{"compound": "α-quartz SiO2", "system": "magnesium–hydrogen complex (Mg_Si–H_i), net spin 1 μB at charge 0 and 0 μB at charge -1", "method": "DD-r2SCAN + one-dimensional multiphonon theory with HSE06 coupling", "remark": "from an extrapolated curve; other routes probably dominate; near or past the s-wave limit, so it only shows fast capture; such values missed their lab check badly, and real capture can be far faster", "hole capture cross section by direct multiphonon emission at 300 K for the defect in charge state -1 [cm²]": 1.9e-19}
{"compound": "adsorbate-free Si(001)-(2×1)", "system": "reaction Si2H6(g) → Si2H5* + H* (dissociative adsorption; Si2H5 goes to the P atom and H to the Si atom) at the two atoms of one dimer (bare Si and bare P), 2.36 nm² cell", "method": "transition-state theory on RPBE//r2SCAN+rVV10", "remark": "r2SCAN+rVV10 missed its lab check on barriers", "log10 of the gas-surface reaction rate in s⁻¹ per free site at a reactant gas pressure of 1 Torr and 400 °C": -3.1, "log10 of the gas-surface reaction rate in s⁻¹ per free site at a reactant gas pressure of 1 Torr and 600 °C": -2.0, "log10 of the gas-surface reaction rate in s⁻¹ per free site at a reactant gas pressure of 1 Torr and 800 °C": -1.2, "log10 of the gas-surface reaction rate in s⁻¹ per free site at a reactant gas pressure of 1 Torr and 1000 °C": -0.7}
{"compound": "gas-phase dissociative ionization e⁻ + 1-C4F8 → CF3CF2CFCF + F⁺ + 2 e⁻", "system": "parent molecule: octafluoro-1-butene", "method": "ωB97M-V//ωB97X-D3(BJ)", "thermochemical onset at 0 K [eV]": 22.92}
{"compound": "CH2CHCH2 adsorbed on the Si-terminated CoSi2(111) surface precovered with 16.1 Si atoms/nm²", "system": "1.12 nm² cell", "method": "rev-vdW-DF2", "remark": "this method missed its lab check on clean surfaces", "energy of formation from CH4(g) and H2(g) [eV]": 2.00, "coverage-induced change in adsorption energy from the clean surface (positive if weaker) [eV]": -0.44}
{"compound": "breakdown of CCHCHCHCCHC already adsorbed on iridium (111) into CHCCHCHCHC* and adsorbed C", "method": "RPBE//rev-vdW-DF2", "remark": "not checked against measurements", "reaction energy for separately adsorbed reactants and products [eV]": 0.12}
{"compound": "zinc blende GeSi", "system": "sodium interstitial, ordered model, charge +1, no free-carrier scattering", "method": "r2SCAN + T-matrix and Boltzmann transport", "remark": "this method missed its lab check on dopants that give free carriers; the real, disordered material conducts heat much less well", "lattice thermal conductivity at 300 K for a defect concentration of 1 × 10¹⁷ cm⁻³ [W m-1 K-1]": 128, "phonon thermal conductivity at 300 K and a defect density of 1 × 10¹⁸ cm⁻³ [W m-1 K-1]": 127, "κ_ph (T = 300 K, n_def = 1 × 10¹⁹ cm⁻³) [W m-1 K-1]": 119, "κ_L at 300 K with 1 × 10²⁰ defects/cm³ [W m-1 K-1]": 85.8, "phonon heat conductivity for 1 × 10²¹ defects per cubic centimeter at 300 K [W m-1 K-1]": 39.3}
{"compound": "beta-Si3N4", "system": "boron atom occupying a silicon lattice site, net spin 1 μB at charge 0 and 0 μB at charge -1", "method": "r2SCAN meta-GGA", "mass-weighted lattice relaxation ΔQ between the 0 and -1 charge states [amu^½ Å]": 0.98, "maximum displacement of any atom between the q = 0 and q = -1 geometries [Å]": 0.11}
{"compound": "hexagonal Co", "space_group": "P63/mmc", "system": "cleavage fracture on a (0001) plane decorated with Pd_Co substitutional defects, 4.78 Pd per nm² or 1 per 4 primitive cells of the plane, neutral cell, cut between atomic planes 1.98 Å apart, with Pd on the relaxed surface after cleaving", "method": "DFT (PBEsol)", "work function φ (of the face with Pd) [eV]": 5.16}
{"compound": "the gas-phase reaction MoOF4 + cyclo[OSiH2OSiH2] → MoO(OSiH2OSiH2F)F3", "system": "second reactant: a molecular model of a siloxane ring of two Si; surface modeled: silica", "method": "transition-state theory with Eckart tunneling on PBE0-D3(BJ)//ωB97X-D3(BJ)", "remark": "not checked against measurements; overstated, as the saddle lies below the reactants", "log10 k_HPL at 100 °C (k in cm³/molecule/s)": -11.5, "log10 k_HPL at 200 °C (k in cm³/molecule/s)": -12.1, "log10 k_HPL at 300 °C (k in cm³/molecule/s)": -12.5, "log10 k_HPL at 400 °C (k in cm³/molecule/s)": -12.7}
{"compound": "a-InGaZnO4 at a low density of 5.53 g/cm³", "system": "O atom (bonded to 1 In, 1 Ga and 1 Zn; 2.87 Å from the defect) at an O vacancy holding one H (charge -1; as H on metal; the missing O was bonded to 2 In and 1 Ga; nearest metals In at 1.9 Å, Ga at 1.9 Å, In at 2.1 Å, Zn at 3.9 Å and Zn at 3.9 Å)", "method": "LAK on r2SCAN geometries", "remark": "such values missed their lab check; a learned potential made the glass; metals trap two of the electrons, and in HSE06 such forms are almost never as stable as charge +1", "C_Q (e²qQ/h) of ¹⁷O [MHz]": 4.77}
{"compound": "CH2N(a) → HCN(a) + H(a) on the Al-terminated (110) face of Al3Ti", "method": "harmonic transition-state theory on optB88-vdW//rev-vdW-DF2", "remark": "the same calculation in rev-vdW-DF2 missed its lab check on barriers", "log10 k_fwd (s⁻¹) at 200 °C": 2.0, "log10 k_fwd (s⁻¹) at 300 °C": 3.9, "log10 k_fwd (s⁻¹) at 400 °C": 5.2, "log₁₀(k_−1/s⁻¹), reverse step, per site with θ = 1 for each reacting adsorbate, T = 300 °C": 8.2}
{"compound": "a-InGaZnO (In:Ga:Zn = 2:2:1)", "system": "O atom (of a hydroxyl; neighbours Ga at 2.02 Å (which has 5 O), Zn at 2.07 Å (4 O), In at 2.48 Å (6 O); H at 0.979 Å; 0.98 Å from the defect) at interstitial H (charge +1; as a hydroxyl; nearest metals Ga at 2.5 Å, Zn at 2.6 Å, In at 2.8 Å, In at 2.8 Å and In at 3.0 Å), 1 eV broadening, energy scale calibrated to ZnO's measured peak", "method": "r2SCAN with half a core hole", "remark": "such values missed their lab check; a learned potential made the glass", "onset energy of the oxygen K-edge NEXAFS spectrum at the 0.25 Mb level [eV]": 533.64, "intensity-weighted mean energy of the O K-edge absorption (528–548 eV) [eV]": 539.76, "E_peak of the O K-edge absorption (single peak) [eV]": 537.8}
{"compound": "an isolated pair of neutral Rh and Pd atoms", "system": "lowest electronic state found, spin-unrestricted", "method": "scalar-relativistic r2SCAN", "⟨S²⟩ value at R = 0.8 Å": 1.80, "⟨S²⟩ value at R = 0.9 Å": 3.76, "⟨S²⟩ value at R = 1 Å": 3.76, "⟨S²⟩ value at R = 1.1 Å": 3.76, "⟨S²⟩ value at R = 1.2 Å": 3.76, "⟨S²⟩ value at R = 1.3 Å": 3.77}
{"compound": "hydroxylated monoclinic HfO2(-111) surface (2.3 terminal OH/nm², 2.3 bridging OH/nm²)", "system": "surface Hf atom (bonded to 6 O, and to O of the adsorbate; 1.8 Å below the adsorbate-free surface's top heavy atom) beside intact adsorbed MoO2Cl2, coverage 0.76 per nm²", "method": "r2SCAN+rVV10", "smallest bond length d(Hf–O) [Å]": 2.05, "max. Hf-O bond distance [Å]": 2.29, "substrate–adsorbate bond distance d(Hf–O) [Å]": 2.17}
{"compound": "cubic Cu", "space_group": "Fm-3m", "system": "(5 3 -1)-oriented surface, unreconstructed, vicinal to (110)", "method": "RPBE on rescaled PBEsol geometries", "remark": "not checked against measurements", "surface energy γ [J/m²]": 1.34}
{"compound": "elementary reaction Ta(CH3)2(NH2)Cl2* + H* → Ta(CH3)(NH2)Cl2* + CH4* on ε-TaN(10-11) with N termination", "method": "r2SCAN+rVV10//rev-vdW-DF2", "remark": "this method puts whole depositions too far uphill", "reaction energy for separately adsorbed reactants and products [eV]": -0.18}
{"compound": "the reaction MoO2Cl2* → MoO2Cl* + Cl* on Mo(110) precovered with 3.6 C2H5 per nm²", "system": "1.12 nm² cell", "method": "harmonic transition-state theory on r2SCAN+rVV10//rev-vdW-DF2", "remark": "the same calculation in rev-vdW-DF2 missed its lab check on clean surfaces' barriers; it may split as it lands; no saddle, and the path may rise further; may be too fast, as any rise to the separated fragments isn't counted", "log10 k_fwd (s⁻¹) at 200 °C": 11.1, "log10 k_fwd (s⁻¹) at 300 °C": 11.4, "log10 k_fwd (s⁻¹) at 400 °C": 11.7}
{"compound": "4H-SiC", "space_group": "P63mc", "system": "Be on Si's site, in its lowest form at each charge", "method": "HSE06 hybrid DFT", "remark": "not checked against measurements", "min eig(P_ij), elastic dipole tensor, q = -1, E_F − E_VBM = 0 (positive for expansion) [eV]": -3.0, "middle of the three eigenvalues of the elastic dipole P, charge state q = -1, Fermi level pinned at the VBM, P > 0 for expansion [eV]": -0.6, "P_max(q = -1, E_F = E_VBM), largest eigenvalue of the elastic dipole tensor (positive = expansion) [eV]": 3.3}
{"compound": "Al(N(CH3)2)F2 adsorbed on Al/Ni-terminated NiAl(110)", "method": "rev-vdW-DF2", "longest Al-F bond length in the adsorbate [Å]": 1.81}
{"compound": "the reaction CH3C(CH)CH2* → CH2C(CH)CH2* + H* on Ru(10-15)", "method": "rev-vdW-DF2", "remark": "not checked against measurements", "reaction energy for separately adsorbed reactants and products [eV]": -0.65}
{"compound": "bare W(110)", "system": "C atom (bonded to 2 N, and to 3 W of the surface) of intact adsorbed 1,3-dimethylimidazol-2-ylidene, coverage 0.88 per nm²", "method": "PBEsol ΔSCF on r2SCAN+rVV10 geometries", "remark": "not checked against measurements", "core-level C 1s binding-energy shift (relative to C bonded to 2 N in gaseous IMe, after adding the adsorbate-free surface's work function) [eV]": -0.12}
{"compound": "saddle point for the gas-phase IrF6 + SiCl4 → IrClF5 + SiCl3F ligand-exchange reaction", "system": "quartet path, step 2 of 2", "method": "ωB97X-D3(BJ)", "iridium–fluorine distance for the bond that the reaction cleaves [Å]": 2.68, "Mayer bond order (MBO) of the Ir–F bond cleaved during the reaction": 0.07, "silicon–chlorine distance for the bond that the reaction cleaves [Å]": 3.49, "Mayer bond order (MBO) of the Si–Cl bond cleaved during the reaction": 0.02, "Ir–Cl distance (bond formed in the reaction) [Å]": 3.07, "Mayer bond order of the Ir–Cl bond formed in the reaction": 0.18}
{"compound": "Te-doped anatase TiO2 (1 Te replacing Ti per 16 f.u.)", "system": "stress-free, space group P-4m2, the ideal anatase cell's axes a ≤ b, single domain at 0 K and fixed strain", "method": "DFT-LDA", "remark": "the same calculation in r2SCAN+rVV10 missed its lab check; functionals give different space groups; the gap is narrow, which makes responses unsure", "mean static relative permittivity": 53.3, "ε_a(0)": 64.8, "zero-frequency dielectric constant for E ∥ b": 64.8, "static dielectric constant along c": 30.4}
{"compound": "Ga3≡N• dangling bond near the Si3N4/GaN(1-100) interface", "system": "1.0 Å into the GaN from interface 2, total charge 0, reaction: N• + H2 → N-H + H", "method": "r2SCAN+rVV10", "remark": "one path at one site in one model; a doubtful saddle; no saddle lies above both ends; more than one step, with one saddle converged; not checked against measurements", "ΔE_TS vs. DB⁰ + H2(g) [eV]": 0.90}
{"compound": "gas-phase dissociative ionization e⁻ + Zr(NMe2)(OH)2 → Zr(NMe2)(OH) + OH⁺ + 2 e⁻", "method": "ωB97M-V//ωB97X-D3(BJ)", "remark": "not checked against measurements; a ground state's spin is unsure; spin-contaminated", "thermochemical onset at 0 K [eV]": 18.67}
{"compound": "Hf0.5Zr0.5O2 in the polar orthorhombic Pca2_1 structure doped with Si at 3.12% of cation sites and containing uncompensated O vacancies at 3.12% of O sites", "system": "stress-free, one quasi-random Zr16Hf15SiO62 cell, single domain, axis 1 the long one and 3 along the polarization as counted from fluorite", "method": "HSE06 hybrid DFT", "remark": "not checked against measurements", "elastic stiffness constant C44 [GPa]": 86, "elastic stiffness constant C55 [GPa]": 83, "elastic stiffness constant C66 [GPa]": 113}
{"compound": "gaseous LuH2", "system": "name: lutetium dihydride", "method": "ωB97X-D3(BJ)", "harmonic wavenumber of normal mode 1 of 3 in order of increasing frequency [1/cm]": 463, "harmonic wavenumber of normal mode 2 of 3 in order of increasing frequency [1/cm]": 1492, "harmonic wavenumber of normal mode 3 of 3 in order of increasing frequency [1/cm]": 1556}
{"compound": "gas-phase reaction BCl3 + CH3CH(CH3)OH → BCl2OCH(CH3)2 + HCl", "method": "ωB97X-D3(BJ)", "Δ‡S at 298 K and 1 bar (singlet PES, referenced to separated reactants) [J/(mol K)]": -169.3, "zero-point energy of the singlet transition state relative to the separated reactants [kJ mol⁻¹]": -7.1}
{"compound": "isolated Mo atom on Rh(111) precovered with 1/4 monolayer of O", "method": "DFT (PBEsol)", "remark": "the adatom is metastable, as it's lower once it enters or rearranges the surface; the added element's arrangement is assumed", "nearest O neighbor distance at the minimum-energy binding site [Å]": 1.76, "perpendicular height over the clean surface's highest atom, in the most favorable site [Å]": 0.51, "q_Bader at the most stable adsorption site [e]": 1.24, "absolute Hirshfeld spin moment of the adatom at its most stable site [μ_B]": 0.00}
{"compound": "orthorhombic HfSi", "space_group": "Pnma", "system": "0.2 at.% excess Hf", "method": "PBEsol + dilute-defect thermodynamics", "remark": "the same calculation in r2SCAN missed its lab check on diffusion in compounds; a lower path may exist", "effective diffusion activation energy, Hf vacancy mechanism, c direction, 300 °C, including vacancy formation and migration [eV]": 8.46, "apparent c-axis diffusion activation energy at 300 °C, Si antisite–vacancy complex mechanism, formation plus migration [eV]": 14.47, "Q_2V,eff (∥ c, 300 °C), E_f,2V + E_m,2V [eV]": 6.17, "effective diffusion activation energy, interstitial Hf, c direction, 300 °C, including formation and migration contributions [eV]": 7.33}
{"compound": "SF6 adsorbate on a bare β-Ga2O3(010) slab", "system": "coverage 0.73 per nm², intact", "method": "HSE06-D3//r2SCAN+rVV10", "remark": "not checked against measurements; the surface is metastable, as it has a lower form", "energy of adsorption, negative when adsorption is favorable [eV]": -0.35}
{"compound": "orthorhombic RhTaGe", "space_group": "Pnma", "system": "r2SCAN structure, axes b < a < c", "method": "r2SCAN+SOC + Boltzmann transport with a constant mean free path", "remark": "the same calculation in r2SCAN missed its lab check; the mean Hall coefficient's sign depends on the scattering that is assumed", "normal Hall coefficient at 295 K (low field along a, negative for n-type conduction) [×10⁻¹⁰ m³/C]": 18.0, "ordinary Hall coefficient R_0 at 295 K in a weak field parallel to b (negative for electron-like carriers) [×10⁻¹⁰ m³/C]": 24.4, "295 K low-field ordinary Hall coefficient (B along c, electrons negative, holes positive) [×10⁻¹⁰ m³/C]": -3.54, "ordinary ⟨R_H⟩ (295 K, B → 0, orientation average) [×10⁻¹⁰ m³/C]": 13.0}